First-principles data

[optB88-vdW//rev-vdW-DF2] the reaction Ru(CH3)Cp(CO)2* → Ru(CH2)Cp(CO)2* + H* on Ru(0001) precovered with 10.1 O per nm², 1.59 nm² cell (remark: the same calculation in rev-vdW-DF2 missed its lab check on clean surfaces' barriers; any barrier to entering the layer is left out): energy of the transition state relative to the gas-phase reactant = 0.17 eV
[HSE06] β-Si3N4 (P63/m), Ta_i, spin state with total moment 1 μB for defect charge 0 and 0 μB for defect charge -1, metastable form of the defect at charge -1 (remark: one charge is never the lowest (negative U); such energies were too low in their lab check): vertical emission energy if radiative (electron capture at charge 0) = 0.10 eV, vertical photoionization energy (electron release from charge -1) = 1.03 eV, vertical emission energy if radiative (hole capture at charge -1) = 4.74 eV, vertical photoionization energy (hole release from charge 0) = 5.67 eV
[r2SCAN] C1 Si1 (P63mc), chlorine replacing carbon at the silicon-core 30° Shockley partial basal dislocation, 4H polytype, Burgers vector 1/3⟨1-100⟩, line along ⟨11-20⟩, glide plane (0001), core structure: glide set, with its core atoms paired along the line, one defect per 12.3 Å of line: distance from Cl to its nearest atom (at the core, charge +3) = 2.22 Å, Löwdin charge of Cl (at the core, charge +3) = 0.07 e, distance of its best site from the core's centre (charge +3) = 2.8 Å, excess Voronoi volume of its best site in the clean core (charge +3) = 7.5 %
[RPBE at r2SCAN's lattice] HfO2 (Pca21), interstitial H next to interstitial H, charge -2, C1 symmetry, local vibrational mode: the highest of 6: harmonic wavenumber (96-site cell, one k-point) = 1692 cm-1